First-principles data

compound & functional & result \\
\hline
reaction in which Al(CH3) inserts into the bond between H3Si and SiH3 & MP2 (PySCF) & barrier to insertion 84.24 kJ mol⁻¹; energy change of the reaction -113.12 kJ mol⁻¹; singlet–triplet separation of the inserting reagent 186.20 kJ mol⁻¹ \\
reaction in which Al(NH2) inserts into the bond between H3Si and OH & OrbMol (a learned potential, on PBE0 structures) & barrier to insertion 44.35 kJ mol⁻¹; energy change of the reaction -136.74 kJ mol⁻¹ \\
the insertion of C(OH)(CH3) into H3C-SnH3 & r2SCAN (PySCF) & barrier to insertion 24.24 kJ mol⁻¹; energy change of the reaction -230.81 kJ mol⁻¹; singlet–triplet separation of the inserting reagent 83.94 kJ mol⁻¹ \\
the insertion of GeH(CH3) into H3C-SiH3 & OrbMol (a learned potential, on PBE0 structures) & barrier to insertion 64.04 kJ mol⁻¹; energy change of the reaction -149.64 kJ mol⁻¹; singlet–triplet separation of the inserting reagent 106.73 kJ mol⁻¹ \\
reaction in which As(NH2) inserts into the bond between H3Si and SiH3 & r2SCAN (Psi4) & barrier to insertion -10.76 kJ mol⁻¹; energy change of the reaction -215.36 kJ mol⁻¹; singlet–triplet separation of the inserting reagent -48.55 kJ mol⁻¹ \\
the insertion of AlBr into H3Si-GeH3 & CCSD(T) (PySCF, jul-cc-pV(D+d)Z) & barrier to insertion 132.66 kJ mol⁻¹; singlet–triplet separation of the inserting reagent 275.50 kJ mol⁻¹ \\
reaction in which B(OH) inserts into the bond between H3C and SnH3 & MP2 (PySCF) & barrier to insertion 95.39 kJ mol⁻¹; energy change of the reaction -245.41 kJ mol⁻¹; singlet–triplet separation of the inserting reagent 270.87 kJ mol⁻¹ \\
reaction in which AlF inserts into the bond between H3Si and GeH3 & OrbMol (a learned potential, on PBE0 structures) & barrier to insertion 138.92 kJ mol⁻¹; energy change of the reaction -52.21 kJ mol⁻¹; singlet–triplet separation of the inserting reagent 70.23 kJ mol⁻¹ \\
reaction in which CH(NH2) inserts into the bond between H3C and SiH3 & OrbMol (a learned potential, on PBE0 structures) & barrier to insertion 46.11 kJ mol⁻¹; singlet–triplet separation of the inserting reagent 150.77 kJ mol⁻¹ \\
reaction in which AlBr inserts into the bond between H3Si and SiH3 & OrbMol (a learned potential, on PBE0 structures) & barrier to insertion 136.05 kJ mol⁻¹; energy change of the reaction -57.91 kJ mol⁻¹; singlet–triplet separation of the inserting reagent 117.28 kJ mol⁻¹ \\
the insertion of SiCl(OH) into H3Si-GeH3 & OrbMol (a learned potential, on PBE0 structures) & barrier to insertion 96.85 kJ mol⁻¹; energy change of the reaction -104.43 kJ mol⁻¹; singlet–triplet separation of the inserting reagent 275.18 kJ mol⁻¹ \\